protonolysis reaction Sn(CH₃)₄(g) + CH₃CH₂OH(g) → Sn(CH₃CH₂O)(CH₃)₃(g) + CH₄(g) by CCSD(T)//ωB97X-D3(BJ) => reaction enthalpy ΔHr (298 K) -56.2 kJ mol⁻¹
aqueous cleavage of the Ge-H bond of GeH₃-H by HF with H₃O⁺, extra explicit H2O: 3, etchant: 1 mol/L, preassociated, pathway: direct, no adduct by ωB97M-V/C-PCM//B3LYP-D4 (remark: this method missed its lab check; the change with temperature is unreliable; ωB97M-V's barriers for Ge and SiGe are far above those from measured etch rates) => log10 of the Eyring rate constant per bond (s⁻¹) at 80 °C and 1 M preassociated etchant -9.2
amorphous In-Ga-Zn oxide (In:Ga:Zn = 1:2:1), Ga atom (neighbours O at 1.95, 1.95, 1.97 and 2.11 Å; H at 1.58 Å; nearest metal Zn at 2.87 Å; 1.58 Å from the defect) at an O vacancy holding two H (charge 0; as two H on metals; the missing O was bonded to 1 In, 1 Ga and 1 Zn; nearest metals Zn at 1.8 Å, Ga at 2.1 Å, In at 2.6 Å, Ga at 3.1 Å and Ga at 3.2 Å) by DFT-r2SCAN (remark: such values missed their lab check; a learned potential made the glass; the sign means little, as η is near 1) => NQCC C_Q for Ga-71 11.3 MHz, EFG asymmetry parameter η 1
bilayer of a-SiO₂ on top of a-InGaZnO₄, In atom (bonded to 5 O at 2.00 to 2.47 Å and 1 S at 2.60 Å; bonded to the added S; 0.3 Å into the amorphous SiO2 from the interface) at an O vacancy with added S (charge 0; 0.7 Å into the amorphous InGaZnO4 from the interface) in a stack by PBEsol ΔSCF on HSE06 geometries (remark: atoms' shifts narrowly missed their lab check; one small model of the interface; includes this model's interface dipole) => core-level shift (CLS) of In 3d from its mean binding energy inside the pristine (defect-free) amorphous InGaZnO₄ 0.00 eV, initial-state part of ΔEB(In 3d) w.r.t. the mean EB of interior sites in amorphous InGaZnO₄ with the defect absent -0.12 eV, In 3d final-state shift, referenced to the mean peak position in the interior of the pristine amorphous InGaZnO₄ 0.12 eV
hydroxylated monoclinic HfO2(-111), with 2.3 terminal OH and 2.3 bridging OH per nm², reaction O-H* + Mn(EtCp)2 → O-Mn(EtCp)* + EtCpH (first ligand exchange), 1.31 nm² cell by r2SCAN+rVV10 (remark: not checked against measurements) => product desorption energy 0.54 eV
SiBCN (amorphous, 8 at% H, model formula Si₂₈B₂₄N₅₄C₈H₁₀), reaction B-C + CH3OH → B-OCH3 + H-C of one molecule with one B-C bond, for one 1.53 Å bond between the attacked B (bound to 2 N, 1 C) and the leaving C (bound to 2 B, 2 Si, at 86°, 113° and 129° to the bond), selected for a low-energy transition state by transition-state theory on r2SCAN+rVV10 (remark: not checked against measurements; the glass is a bond-switching model; this glass's gap and easiest reactions may be those of defects; may be several orders of magnitude too high; no tunnelling or back reaction) => decadic logarithm of the rate coefficient in s⁻¹ for a molecule in the site neighbouring the bond at 25 °C -11.8, log10 of the reaction rate per bond in s⁻¹ at 25 °C, in equilibrium with the gas at 1 bar -12.8
a-GaZnO (Ga:Zn = 2:1), O atom (neighbours Ga at 1.85 Å (which has 5 O), Zn at 1.93 Å (4 O), Zn at 2.02 Å (4 O)), melt-quench model no. 5, without defects, 1 eV smearing, energy calibration from the experimental ZnO peak position by r2SCAN with half a core hole (remark: not checked against measurements; a learned potential made the glass) => X-ray absorption cross-section σ at O K-edge peak 1 of 3 1.40 Mb, cross section at the 2nd of 3 maxima in the O K-edge NEXAFS 0.66 Mb, σ_abs at the 3rd of 3 O K-edge peaks 0.57 Mb
a-GaZnO (Ga:Zn = 1:2), O atom (bonded to 4 Zn; 2.85 Å from the defect) at an O vacancy holding one H (charge -1; as H on metal; the missing O was bonded to 1 Ga and 3 Zn; nearest metals Zn at 1.3 Å, Ga at 1.7 Å, Zn at 2.0 Å, Zn at 2.1 Å and Zn at 3.2 Å) by DFT-r2SCAN (remark: not checked against measurements; a learned potential made the glass; it may ionize in a larger cell; metals trap two of the electrons, and in HSE06 such forms are almost never as stable as charge +1; without the cell's charged background, about 0.2 eV higher per unit of positive charge; with the core hole its sign may differ) => initial-state chemical shift of the O 1s binding energy from its mean in the defect-free film -0.20 eV, ΔEB(O 1s, initial state) with respect to the same site in the defect-free cell 0.15 eV
GaSb:Zn (F-43m, N_Zn = 2.7×10²⁰ cm⁻³, 1.56% of Ga sites), periodic impurity array (q = 0), undoped r2SCAN+rVV10 latt. params., w/o SOC by TASK on r2SCAN geometries (remark: not checked against measurements) => EV − EF 0.173 eV, height of the conduction-band minimum (CBM) above the Fermi energy 1.060 eV
bare (111)-oriented bixbyite In₂O₃ surface, etch step Cl2(g) → Cl (on 1 In and 1 O) + Cl (on 2 In), with the surface's In-O parted (Cl2 breaking its Cl-Cl bond), cell area 1.78 nm² by r2SCAN+rVV10 => Δμ⊥ per cell (initial surface → adsorbed products, outward positive) -0.10 e Å
splitting of surface-bound Co(CH₂CHCH₂)(CO)₃ into surface-bound Co(CH₂CHCH)(CO)₃ and H on the Co/Si-terminated (100) face of CoSi already carrying 2.6 N(CH₃)₂ adsorbates per square nanometer, supercell area of 1.56 nm² by RPBE//rev-vdW-DF2 (remark: an adsorbed state may be short-lived; the reactant is unbound in this method, so this means little) => forward barrier Ea,fwd, referenced to the adsorbed reactant 0.39 eV
InGaZnO₄ in a low-density amorphous state at 4.75 g/cm³, metal atom (of those within 4 Å) whose 1s level changes most at an O vacancy (charge +2) by HSE06 ΔSCF on r2SCAN geometries (remark: not checked against measurements; a learned potential made the glass; without the cell's charged background, about 0.2 eV higher per unit of positive charge; some sites include a lasting rearrangement of the glass) => mean shift in Zn 2p core-electron binding energy (ΔCEBE) across the 10 sites whose first coordination shell is 3 O, measured from the Zn average in the defect-free film 0.86 eV, mean shift in Zn 2p core-electron binding energy (ΔCEBE) across the 4 sites whose first coordination shell is 4 O, measured from the Zn average in the defect-free film 0.09 eV
AlN, ruthenium dopant on an aluminum site, charge +2, spin 1/2, about Cs symmetry, nucleus: Ru with 4 N at 1.86 to 1.96 Å, part of the defect and with the most spin by DD-PBE0 on HSE06 geometries => atomic spin population (Voronoi partitioning) 0.684 electrons
a-InGaO (In:Ga = 1:5), O atom (bonded to 1 In and 2 Ga; to 2 In and 2 Ga without the defect; 2.25 Å from the defect) at an O vacancy (charge +2; the missing O was bonded to 4 Ga; nearest metals Ga at 2.2 Å, Ga at 2.3 Å, Ga at 3.1 Å, Ga at 3.1 Å and Ga at 3.1 Å) by DFT-r2SCAN (remark: not checked against measurements; a learned potential made the glass; includes a lasting rearrangement of the glass; without the cell's charged background, about 0.2 eV higher per unit of positive charge; with the core hole its sign may differ) => initial-state chemical shift of the O 1s binding energy from its mean in the defect-free film 0.50 eV, ΔEB(O 1s, initial state) with respect to the same site in the defect-free cell 0.29 eV
2H-WSe2 (P63/mmc), Re on W's site next to interstitial H, 2H polytype, at the measured lattice, charge 0, C2v symmetry, atom: the defect's H, with 2 W as neighbours by DFT-r2SCAN => highest single-atom vibrational wavenumber with all other atoms frozen 1412 cm-1, ν̃_E (intermediate-stiffness axis, all other atoms fixed) 1297 cm-1, Einstein wavenumber along the softest principal axis (all other atoms fixed) 868 cm-1
amorphous 1:4:1 indium-gallium-zinc oxide, O atom (bonded to 1 Ga and 2 Zn; 2.75 Å from the defect) at an O vacancy with one H 3.1 Å away (charge -1; as H on metal; the missing O was bonded to 3 Ga; the metals nearest to the vacant site are Ga at 1.6 Å, Ga at 2.3 Å, Ga at 2.6 Å, Ga at 3.0 Å and Zn at 3.2 Å) by LAK on r2SCAN geometries (remark: such values missed their lab check; a learned potential made the glass; it may ionize in a larger cell; metals trap two of the electrons, and in HSE06 such forms are almost never as stable as charge +1; includes a lasting rearrangement of the glass) => ¹⁷O quadrupole coupling C_Q (eQV_zz/h) 3.82 MHz
alpha-quartz SiO2 (P3221), As on Si's site next to S on O's site, charge 0, spin 1/2, about C1 symmetry, nucleus: As with 3 O at 1.75 to 1.79 Å and 1 S at 2.34 Å, part of the defect, 2.34 Å from the atom with the most spin by r2SCAN on HSE06 geometries => ⁷⁵As nuclear quadrupole coupling constant -104 MHz, atomic spin population (Voronoi partitioning) 0.274 electrons
single Ni impurity in OSG (SiCOH) with a CH3/Si ratio of 1, εF = Eg/2, referenced to the VBM by HSE06 on r2SCAN geometries (remark: not checked against measurements; the glass is a bond-switching model; a higher charge may be more stable) => energetically favoured charge state 1 e
hexagonal BN, complex formed by a vacant nitrogen site and a silicon dopant on a boron site, at the measured lattice, charge -1, spin 1/2, about C2 symmetry, nucleus: B with 3 N at 1.40 to 1.44 Å, 4.13 Å from the atom with the most spin, mean of 2 alike by DD-PBE0 on HSE06 geometries => isotropic ¹¹B hyperfine coupling constant 2.98 MHz, axial part b of the boron-11 hyperfine tensor (where A∥ = a + 2b) 0.85 MHz, CQ(¹¹B) 3.80 MHz, atomic spin population (Voronoi partitioning) 0.006 electrons
α-Al₂O₃, chromium dopant on an aluminum site, charge -1, spin 2, about C1 symmetry, nucleus: O with 3 Al at 1.80 to 1.92 Å and 1 Cr at 2.20 Å, 2.2 Å from the atom with the most spin by DFT-HSE06 => ¹⁷O A_iso -12.2 MHz, axial component of the ¹⁷O hyperfine tensor, (A∥ − A_iso)/2 -1.54 MHz, nuclear quadrupole coupling constant of ¹⁷O 2.88 MHz, EFG asymmetry parameter η 0.65, atomic spin population (Voronoi partitioning) 0.055 electrons, site-projected net spin of s character (PAW sphere) 0.005 electrons
amorphous 3:1:2 indium-gallium-zinc oxide, In atom (neighbours O at 2.11, 2.12, 2.14 and 2.19 Å; H at 1.82 Å; nearest metal Zn at 2.95 Å; 1.82 Å from the defect) at interstitial H (charge -1; as H on metal; nearest metals In at 1.8 Å, Zn at 2.0 Å, Ga at 2.7 Å, In at 2.8 Å and Zn at 2.9 Å) by HSE06 ΔSCF on r2SCAN geometries (remark: not checked against measurements; a learned potential made the glass; usually not the lowest form at this charge; includes a lasting rearrangement of the glass; without the cell's charged background, about 0.2 eV higher per unit of positive charge) => EB(In 3d) − ⟨EB(In 3d, defect-free film)⟩ -0.12 eV
germanium (100) surface in the 2×1 reconstruction with one hydrogen atom at each end of every dimer, etch step (*Ge)2(*GeH)Ge(OCH3) + H2O(g) → (*Ge)2Ge(OCH3)(OH) + *GeH2 (H2O breaking the Ge-Ge dimer bond), cell area 1.28 nm² by r2SCAN+rVV10 => newly formed Ge–O bond distance in the product state 1.80 Å, newly formed Ge–H bond distance in the product state 1.52 Å
gaseous AuMe(PH3), name: methyl(phosphine)gold by G0W0@ωB97X-D3(BJ)//ωB97X-D3(BJ) (remark: not checked against measurements) => binding energy of occupied level 7 counted down from the HOMO, degenerate levels counted once 15.1 eV, binding energy of occupied level 8 counted down from the HOMO, degenerate levels counted once 20.8 eV, binding energy of occupied level 9 counted down from the HOMO, degenerate levels counted once 22.3 eV
the reaction Al(CH3)2ClI* → Al(CH3)2I* + Cl* on Al/Cu-terminated θ-CuAl2(101) by r2SCAN+rVV10//rev-vdW-DF2 (remark: this method puts whole depositions too far uphill; an adsorbate has partly split) => surface reaction energy ΔE, each adsorbate in its own cell -0.36 eV